First-principles data

[r²SCAN+rVV10] K₂Sb₄S₇ in C2/c: centre of gravity of the occupied S 3p states with respect to the top of the valence band = -2.23 eV
[r²SCAN+U] Cs₂UI₅Cl in I4mm: centre of gravity of the occupied I 5p states with respect to the top of the valence band = -1.20 eV, number of electrons in occupied 3p states per Cl atom = 5.4, centre of gravity of the occupied Cl 3p states with respect to the top of the valence band = -2.66 eV